Computed values

Nb single atom + V_Se(top) in free-standing 1H-MoSe2 monolayer, at the transition state for crossing the sheet
functional: r2SCAN+rVV10
remark: the highest hop lies on one face, not in the crossing
atom height above the monolayer mid-plane: -3.03 Å
Bader charge of Nb: 0.97 e
site-projected moment of Nb (Hirshfeld scheme): 2.71 μ_B
total magnetic moment: 5 μ_B
shortest niobium–selenium distance: 2.45 Å
deformation energy of the sheet: 0.44 eV

one Sr atom on substrate-free monolayer 1H-MoS2 with an isolated O_S point defect in the top S sublayer, adatom arriving from the upper side, at its relaxed position
functional: r2SCAN+rVV10
remark: this method missed its lab check
atom height above the monolayer mid-plane: 3.12 Å

Sc adatom on free-standing 1H-MoSe2 monolayer with a MoSe_3 vacancy cut from the upper face, one Mo removed with three of its Se neighbours, adatom arriving from the upper side, at its relaxed position
functional: r2SCAN+rVV10
remark: this method missed its lab check
atom height above the monolayer mid-plane: 0.46 Å